Relaxed structures from a DFT study of Ge on As's site at the As core of the 90° Shockley partial in BAs (F-43m)

They can include metastable forms and reference structures, such as a clean host or a free molecule. Learned potentials proposed many of the starting structures, and made any amorphous part.

The defect in the dipole's cell (As287B288Ge, charge -1), relaxed in r2SCAN:
576
Lattice="16.5858 -16.6472 0.0114 18.557 16.6472 -0.0169 0 0 13.5337" pbc="T T T"
As 17.329 -14.205 0.022
B 19.241 -13.495 0.023
As 13.288 -11.44 0.016
As 19.154 -11.424 0.016
B 15.24 -10.737 0.018
B 21.071 -10.704 0.011
As 9.283 -8.677 0.016
As 15.205 -8.655 0.013
As 21.041 -8.65 0.008
B 17.163 -7.965 0.013
As 17.181 -5.889 0.012
As 22.988 -5.918 0.004
B 24.934 -5.261 0.02
B 7.255 -5.171 0.009
B 13.265 -5.174 0.008
B 19.145 -5.203 0.009
As 24.966 -3.21 0.03
As 7.189 -3.079 0.002
As 13.343 -3.087 0.009
As 19.225 -3.129 0.009
B 21.198 -2.451 0
B 3.213 -2.43 0.024
B 15.357 -2.414 0.009
As 15.575 -0.339 0.023
B 0.985 0.355 0.032
B 17.56 0.353 0.004
As 17.793 2.425 0.01
As 29.998 2.377 0.016
As 6.491 2.487 0.005
As 12.063 2.554 0.023
B 25.823 3.015 0.034
B 19.783 3.119 0.006
B 31.939 3.13 0.01
B 14 3.178 0.009
As 25.847 5.134 0.016
As 14.077 5.228 0.009
As 19.886 5.196 0.01
B 27.84 5.847 0.004
B 16.021 5.903 0.007
B 21.871 5.876 0.01
As 10.25 7.976 -0.008
As 16.054 7.964 0.008
As 21.902 7.962 0.01
B 12.187 8.635 0.014
B 17.999 8.654 0.002
B 23.873 8.653 0.01
As 12.184 10.675 0.031
As 17.975 10.728 0.003
As 23.857 10.75 0.004
B 14.105 11.372 -0.004
B 19.913 11.429 0.002
As 19.836 13.506 0.001
B 15.942 14.181 -0.008
B 26.907 -2.583 0.108
As 2.988 -0.34 0.064
B 6.741 0.393 0.077
B 11.604 0.57 0.297
As 27.213 -0.588 0.41
B 9.951 0.564 0.991
As 29.491 -0.556 1.545
As 9.327 2.54 1.525
B 10.28 -5.124 1.648
As 10.304 -3.006 1.589
B 7.363 5.966 1.642
As 14.409 -14.213 1.71
B 16.335 -13.5 1.713
As 16.238 -11.428 1.708
As 22.041 -11.398 1.693
B 12.257 -10.781 1.707
B 18.174 -10.73 1.706
As 12.237 -8.67 1.699
As 18.138 -8.659 1.703
As 23.932 -8.651 1.678
B 8.292 -7.964 1.707
B 14.213 -7.968 1.706
B 20.08 -7.962 1.701
B 25.875 -8.005 1.696
As 25.875 -5.976 1.705
As 14.23 -5.873 1.706
As 20.096 -5.898 1.7
As 8.29 -5.838 1.696
B 16.214 -5.193 1.705
B 22.046 -5.22 1.697
As 22.113 -3.153 1.698
As 4.242 -3.105 1.718
As 16.295 -3.113 1.708
B 29.703 -2.582 1.697
B 24.065 -2.492 1.714
B 6.198 -2.365 1.729
B 12.387 -2.352 1.682
B 18.286 -2.426 1.7
As 18.482 -0.353 1.691
As 24.237 -0.408 1.682
B 20.486 0.34 1.665
B 33.231 0.348 1.684
B 14.695 0.367 1.726
As 14.9 2.442 1.703
As 20.743 2.408 1.689
As 3.64 2.454 1.707
B 28.872 2.984 1.704
B 16.863 3.128 1.702
B 22.779 3.077 1.691
B 5.517 3.194 1.687
B 11.177 3.306 1.684
As 28.828 5.121 1.695
As 16.966 5.2 1.701
As 22.854 5.169 1.699
As 11.205 5.309 1.692
B 24.858 5.834 1.716
B 13.141 5.935 1.699
B 18.929 5.894 1.702
As 13.157 7.971 1.703
As 18.956 7.973 1.704
As 24.88 7.956 1.702
B 15.084 8.652 1.699
B 20.921 8.658 1.701
As 15.075 10.709 1.697
As 20.907 10.742 1.698
B 16.995 11.423 1.695
B 22.861 11.454 1.696
As 16.918 13.486 1.684
B 18.829 14.199 1.691
As 18.617 16.29 1.697
B 27.805 -5.322 1.755
As 27.801 -3.294 1.798
As 12.729 -0.282 1.767
B 3.963 0.375 1.768
As 26.738 2.314 1.775
As 6.032 -0.267 1.867
B 26.194 0.284 1.937
As 9.846 -0.237 3.027
B 8.349 3.277 3.248
B 9.403 -2.298 3.289
As 32.279 -0.385 3.343
B 23.304 0.306 3.345
B 30.237 0.311 3.317
As 8.331 5.299 3.313
As 17.333 -14.204 3.404
B 19.242 -13.491 3.406
As 13.282 -11.448 3.397
As 19.153 -11.425 3.398
B 15.237 -10.742 3.397
B 21.072 -10.721 3.391
As 9.279 -8.681 3.398
As 15.204 -8.66 3.395
As 21.039 -8.665 3.39
B 11.25 -7.953 3.386
B 17.163 -7.969 3.394
B 22.97 -7.982 3.377
As 17.182 -5.893 3.393
As 22.974 -5.943 3.386
As 11.257 -5.833 3.369
B 24.915 -5.318 3.391
B 13.253 -5.159 3.398
B 19.143 -5.203 3.391
B 7.306 -5.11 3.397
As 24.93 -3.299 3.397
As 30.643 -3.211 3.408
As 13.31 -3.063 3.407
As 19.224 -3.131 3.389
As 7.297 -2.973 3.392
B 3.195 -2.434 3.401
B 15.341 -2.406 3.404
B 21.188 -2.446 3.386
As 21.351 -0.37 3.371
As 2.97 -0.342 3.415
As 15.555 -0.333 3.44
B 0.994 0.357 3.391
B 11.789 0.396 3.442
B 17.566 0.355 3.408
As 17.799 2.427 3.394
As 23.713 2.365 3.414
As 29.967 2.385 3.377
As 12.026 2.482 3.372
As 6.469 2.557 3.394
B 13.975 3.144 3.392
B 19.794 3.116 3.38
B 31.927 3.119 3.378
As 25.841 5.129 3.434
As 14.068 5.21 3.389
As 19.887 5.193 3.397
B 27.838 5.839 3.395
B 16.015 5.894 3.393
B 21.873 5.882 3.387
B 10.251 5.968 3.376
As 10.253 7.993 3.388
As 16.057 7.96 3.382
As 21.914 7.977 3.395
B 12.195 8.636 3.401
B 17.989 8.655 3.387
B 23.89 8.669 3.384
As 12.191 10.668 3.421
As 17.97 10.714 3.379
As 23.884 10.784 3.385
B 14.104 11.381 3.396
B 19.906 11.421 3.388
As 19.828 13.496 3.381
B 15.94 14.18 3.377
B 26.827 -2.595 3.506
B 25.813 3.009 3.477
B 6.924 0.563 3.693
As 26.515 -0.592 3.81
B 8.569 0.557 4.401
As 24.225 -0.564 4.929
As 9.188 2.522 4.926
As 10.291 -3.006 5.04
B 33.221 0.346 5.047
B 7.371 5.954 5.03
As 14.394 -14.217 5.089
B 16.327 -13.506 5.094
As 16.233 -11.432 5.091
As 22.038 -11.389 5.091
B 12.281 -10.748 5.088
B 18.17 -10.735 5.09
As 12.252 -8.653 5.079
As 18.134 -8.665 5.087
As 23.937 -8.653 5.065
B 8.287 -7.968 5.091
B 14.222 -7.959 5.085
B 20.074 -7.972 5.082
B 25.873 -7.988 5.087
As 25.875 -5.957 5.096
As 14.238 -5.872 5.083
As 20.087 -5.912 5.083
As 8.288 -5.845 5.085
B 27.81 -5.307 5.123
B 16.22 -5.193 5.085
B 22.032 -5.242 5.077
B 10.273 -5.126 5.066
As 22.082 -3.193 5.078
As 4.225 -3.122 5.084
As 16.305 -3.116 5.086
B 24.023 -2.578 5.074
B 29.662 -2.507 5.087
B 6.157 -2.366 5.082
B 18.294 -2.424 5.083
B 12.337 -2.348 5.12
As 29.481 -0.413 5.055
As 18.494 -0.35 5.091
B 20.475 0.349 5.072
B 3.844 0.371 5.12
B 14.576 0.371 5.145
As 14.884 2.437 5.091
As 20.729 2.42 5.083
As 3.637 2.46 5.088
B 16.852 3.122 5.082
B 22.748 3.1 5.084
B 28.954 3.088 5.096
B 5.521 3.214 5.091
B 11.127 3.177 5.059
As 11.177 5.236 5.063
As 16.974 5.193 5.081
As 22.843 5.184 5.084
As 28.878 5.176 5.083
B 13.122 5.9 5.081
B 18.925 5.885 5.079
B 24.843 5.858 5.1
As 13.152 7.95 5.088
Ge 18.964 7.962 5.078
As 24.869 7.966 5.086
B 15.091 8.634 5.079
B 20.923 8.653 5.078
As 15.078 10.689 5.078
As 20.91 10.725 5.074
B 16.997 11.411 5.075
B 22.852 11.448 5.075
As 16.924 13.483 5.071
B 18.837 14.197 5.072
As 18.63 16.289 5.06
As 27.799 -3.275 5.159
As 5.798 -0.286 5.172
As 12.497 -0.259 5.241
As 26.986 2.348 5.165
B 27.53 0.307 5.325
As 8.675 -0.267 6.405
B 9.134 -2.328 6.664
As 21.429 -0.379 6.729
As 32.356 -0.377 6.749
B 23.482 0.306 6.701
B 30.414 0.306 6.717
As 23.751 2.374 6.745
B 8.346 3.256 6.66
As 8.323 5.283 6.716
As 17.329 -14.205 6.789
B 19.241 -13.495 6.789
As 13.287 -11.44 6.783
As 19.154 -11.424 6.782
B 15.24 -10.737 6.784
B 21.071 -10.704 6.777
As 9.281 -8.677 6.783
As 15.204 -8.655 6.78
As 21.042 -8.65 6.775
B 11.256 -7.963 6.768
B 17.163 -7.965 6.779
B 22.978 -7.965 6.76
As 11.271 -5.854 6.75
As 17.181 -5.889 6.779
As 22.988 -5.917 6.77
B 24.934 -5.261 6.786
B 7.254 -5.17 6.777
B 13.264 -5.174 6.775
B 19.144 -5.202 6.776
As 24.966 -3.21 6.797
As 30.644 -3.227 6.762
As 7.189 -3.078 6.769
As 13.342 -3.087 6.776
As 19.225 -3.128 6.776
B 3.213 -2.43 6.789
B 15.357 -2.414 6.776
B 21.198 -2.449 6.767
As 2.988 -0.34 6.831
As 15.574 -0.339 6.789
B 0.986 0.355 6.798
B 6.742 0.394 6.844
B 17.56 0.354 6.772
As 17.793 2.426 6.775
As 29.998 2.377 6.783
As 6.492 2.488 6.772
As 12.064 2.554 6.79
B 25.823 3.015 6.802
B 19.786 3.119 6.779
B 31.939 3.129 6.777
B 14 3.179 6.775
As 25.846 5.135 6.782
As 14.081 5.229 6.775
As 19.882 5.191 6.763
B 27.839 5.847 6.771
B 10.25 5.946 6.751
B 16.022 5.906 6.768
B 21.866 5.879 6.775
As 10.252 7.976 6.76
As 16.062 7.969 6.777
As 21.905 7.968 6.762
B 12.191 8.635 6.781
B 17.994 8.659 6.77
B 23.875 8.65 6.783
As 12.185 10.675 6.798
As 17.973 10.719 6.772
As 23.857 10.75 6.769
B 14.106 11.371 6.762
B 19.911 11.427 6.763
As 19.837 13.502 6.767
B 15.943 14.178 6.759
B 26.908 -2.583 6.875
B 11.604 0.571 7.063
As 27.213 -0.588 7.176
B 9.951 0.564 7.758
As 29.491 -0.556 8.312
As 9.327 2.54 8.292
As 23.932 -8.651 8.445
B 10.28 -5.124 8.416
As 10.304 -3.006 8.356
B 12.387 -2.352 8.449
As 24.238 -0.408 8.449
B 20.486 0.34 8.437
B 7.363 5.966 8.409
As 14.409 -14.213 8.477
B 16.335 -13.5 8.48
As 16.238 -11.428 8.475
As 22.041 -11.398 8.459
B 12.257 -10.781 8.474
B 18.174 -10.73 8.473
As 12.237 -8.67 8.466
As 18.138 -8.659 8.469
B 8.292 -7.964 8.478
B 14.213 -7.968 8.473
B 20.08 -7.962 8.467
B 25.875 -8.005 8.462
As 25.875 -5.976 8.472
As 14.23 -5.873 8.473
As 20.096 -5.898 8.467
As 8.29 -5.838 8.463
B 27.805 -5.321 8.521
B 16.214 -5.193 8.472
B 22.046 -5.22 8.463
As 22.113 -3.153 8.464
As 4.242 -3.105 8.483
As 16.296 -3.113 8.475
B 29.703 -2.582 8.463
B 24.065 -2.492 8.481
B 6.198 -2.366 8.495
B 18.286 -2.426 8.467
As 18.482 -0.353 8.458
As 12.729 -0.282 8.534
B 33.231 0.348 8.451
B 3.963 0.375 8.534
B 14.695 0.367 8.492
As 26.738 2.314 8.542
As 14.9 2.442 8.469
As 20.744 2.408 8.458
As 3.64 2.454 8.473
B 28.872 2.984 8.471
B 16.863 3.128 8.467
B 22.779 3.077 8.46
B 5.517 3.194 8.454
B 11.177 3.306 8.451
As 28.828 5.121 8.462
As 16.966 5.201 8.461
As 22.854 5.17 8.46
As 11.205 5.309 8.459
B 24.858 5.834 8.484
B 13.142 5.935 8.464
B 18.928 5.895 8.458
As 13.157 7.972 8.474
As 18.955 7.973 8.456
As 24.88 7.956 8.47
B 15.084 8.652 8.462
B 20.92 8.658 8.457
As 15.075 10.709 8.464
As 20.907 10.742 8.458
B 16.995 11.423 8.457
B 22.861 11.454 8.461
As 16.918 13.486 8.455
B 18.829 14.198 8.456
As 18.617 16.289 8.464
As 27.801 -3.294 8.565
As 6.032 -0.267 8.634
B 26.194 0.283 8.704
As 9.846 -0.237 9.794
B 8.349 3.277 10.014
B 22.969 -7.983 10.143
As 11.258 -5.833 10.136
B 9.404 -2.298 10.057
As 21.351 -0.372 10.139
As 32.278 -0.383 10.111
B 23.304 0.305 10.112
B 30.237 0.311 10.084
As 29.967 2.385 10.143
As 12.026 2.482 10.138
B 31.927 3.119 10.144
As 19.891 5.197 10.149
As 8.331 5.298 10.079
B 10.25 5.968 10.143
As 21.911 7.972 10.148
As 17.971 10.723 10.149
As 23.885 10.784 10.15
B 19.908 11.424 10.149
As 19.828 13.499 10.146
B 15.939 14.183 10.144
As 17.333 -14.204 10.171
B 19.242 -13.491 10.173
As 13.283 -11.448 10.163
As 19.153 -11.425 10.165
B 15.238 -10.742 10.164
B 21.072 -10.721 10.158
As 9.281 -8.681 10.166
As 15.205 -8.66 10.162
As 21.038 -8.665 10.156
B 11.252 -7.952 10.154
B 17.163 -7.969 10.161
As 17.182 -5.893 10.16
As 22.973 -5.944 10.153
B 24.915 -5.318 10.157
B 13.253 -5.158 10.165
B 19.144 -5.203 10.158
B 7.307 -5.111 10.164
As 24.93 -3.299 10.164
As 30.642 -3.21 10.175
As 13.31 -3.062 10.174
As 19.224 -3.131 10.157
As 7.296 -2.973 10.159
B 3.196 -2.434 10.167
B 15.342 -2.406 10.171
B 21.188 -2.447 10.153
As 2.97 -0.342 10.182
As 15.555 -0.333 10.206
B 0.994 0.357 10.157
B 11.789 0.396 10.209
B 17.566 0.354 10.175
As 17.798 2.427 10.158
As 23.714 2.364 10.18
As 6.469 2.556 10.161
B 25.813 3.008 10.244
B 13.976 3.143 10.158
B 19.791 3.117 10.152
As 25.842 5.129 10.2
As 14.064 5.209 10.155
B 27.839 5.839 10.163
B 16.013 5.89 10.154
B 21.878 5.879 10.152
As 10.25 7.992 10.155
As 16.048 7.955 10.153
B 12.191 8.636 10.169
B 17.995 8.649 10.155
B 23.889 8.671 10.156
As 12.19 10.668 10.188
B 14.103 11.382 10.162
B 26.827 -2.595 10.273
B 6.923 0.561 10.46
As 26.515 -0.592 10.577
B 8.568 0.556 11.168
As 24.226 -0.565 11.696
As 9.188 2.521 11.693
As 12.254 -8.653 11.846
As 23.935 -8.653 11.832
B 20.074 -7.972 11.849
As 20.087 -5.912 11.85
B 22.032 -5.243 11.844
B 10.274 -5.125 11.833
As 22.083 -3.195 11.845
As 10.291 -3.005 11.807
B 24.023 -2.579 11.841
B 6.156 -2.37 11.849
B 18.294 -2.425 11.85
As 29.48 -0.412 11.822
B 20.475 0.347 11.838
B 33.221 0.348 11.814
As 20.73 2.419 11.85
B 16.859 3.123 11.849
B 11.127 3.176 11.826
As 11.176 5.235 11.83
As 16.963 5.197 11.848
As 28.879 5.176 11.85
B 13.121 5.899 11.848
B 18.929 5.887 11.846
B 7.37 5.954 11.797
As 18.962 7.964 11.845
B 15.086 8.635 11.846
B 20.922 8.653 11.845
As 15.075 10.691 11.845
As 20.903 10.736 11.841
B 16.994 11.414 11.842
B 22.855 11.441 11.841
As 16.923 13.488 11.837
B 18.837 14.199 11.839
As 18.63 16.291 11.827
As 14.394 -14.216 11.856
B 16.327 -13.506 11.861
As 16.233 -11.432 11.858
As 22.038 -11.39 11.858
B 12.282 -10.748 11.855
B 18.17 -10.735 11.857
As 18.134 -8.665 11.854
B 8.289 -7.967 11.857
B 14.223 -7.959 11.852
B 25.871 -7.988 11.854
As 25.873 -5.957 11.863
As 14.239 -5.872 11.85
As 8.289 -5.844 11.852
B 27.809 -5.307 11.89
B 16.22 -5.193 11.852
As 27.798 -3.275 11.926
As 4.222 -3.123 11.851
As 16.306 -3.116 11.853
B 29.661 -2.507 11.854
B 12.338 -2.347 11.887
As 18.494 -0.351 11.858
As 5.797 -0.287 11.939
B 3.844 0.371 11.887
B 14.579 0.373 11.912
As 26.987 2.348 11.931
As 14.885 2.441 11.858
As 3.637 2.46 11.855
B 22.749 3.099 11.85
B 28.954 3.088 11.863
B 5.521 3.213 11.857
As 22.845 5.183 11.851
B 24.844 5.857 11.867
As 13.147 7.949 11.855
As 24.87 7.965 11.853
As 12.498 -0.258 12.008
B 27.53 0.307 12.092
As 8.675 -0.267 13.172
B 9.134 -2.329 13.431
B 8.346 3.256 13.427
B 11.257 -7.963 13.534
B 22.978 -7.965 13.527
As 11.272 -5.854 13.517
As 30.643 -3.226 13.529
As 21.43 -0.381 13.495
As 32.356 -0.375 13.515
B 23.483 0.306 13.467
B 30.413 0.307 13.483
As 23.752 2.374 13.512
As 8.322 5.282 13.483
B 10.249 5.946 13.519
